Calculated properties

Crystal	Case	Functional	Remark	Molecular adsorption energy, E(surface + molecule) − E(surface) − E(molecule) [eV]
a-SiO₂ with a surface OH coverage of 4.1 per nm²	MoO2Cl2 adsorbed on a full inhibitor layer of acetic acid (bound by AcOH + OH* → C2H3O2* + H2O; 3.4 per nm²), less one molecule per cell,, surface cell area 1.45 nm²	optB88-vdW//r2SCAN+rVV10	not checked against measurements; one patch of a glass that a learned potential made; the slab has a lower form	-0.84
bare W(110) slab	trichloro(cyclopentadienyl)hafnium adsorbed on a full inhibitor layer of butanethiol (bound by BuSH → C4H9* + S* + ½ H2; 2.7 per nm²), surface cell area 1.48 nm²	r2SCAN+rVV10	not checked against measurements	-0.77
bare Ru(0001) slab	RuO4 adsorbed on a full inhibitor layer of benzotriazole (bound by benzotriazole → C6H5N3*; 1.9 per nm²), less one molecule per cell,, surface cell area 1.57 nm²	optB88-vdW//r2SCAN+rVV10	not checked against measurements; its electronic state is in doubt	-4.00
amorphous Si₃N₄ with 4.3×10¹⁴ cm⁻² NH₂ and 4.3×10¹⁴ cm⁻² NH	bis(ethylbenzene)molybdenum adsorbed on a full inhibitor layer of acetylacetone (enol) (bound by Hacac + NH2* → C5H7O2* + NH3; 3.4 per nm²), surface cell area 1.16 nm²	optB88-vdW//r2SCAN+rVV10	not checked against measurements; one patch of a glass that a learned potential made; the slab has a lower form	-1.11
TiN(100) (clean surface)	MoO2Br2 adsorbed on a full inhibitor layer of acetylacetone (enol) (bound by Hacac → C5H7O2* + ½ H2; 3.4 per nm²), less one molecule per cell,, surface cell area 1.78 nm²	optB88-vdW//r2SCAN+rVV10	not checked against measurements; the adsorbed precursor is ionized, so this holds only at about one per cell	-1.12
bare Cu(111)	benzotriazole adsorbed, 0.88 nm² cell	RPBE//r2SCAN+rVV10	not checked against measurements	0.47
a-Al₂O₃ with a surface OH coverage of 7.2 per nm²	SnCl4 adsorbed, surface cell area 1.11 nm²	r2SCAN+rVV10	not checked against measurements; one patch of a glass that a learned potential made; the slab has a lower form	-1.61
bare Mo(110)	Mo(CO)6 adsorbed on a full inhibitor layer of acetylacetone (enol) (bound by Hacac → C5H7O2* + ½ H2; 3.3 per nm²), less one molecule per cell,, 1.54 nm² cell	optB88-vdW//r2SCAN+rVV10	not checked against measurements	-0.64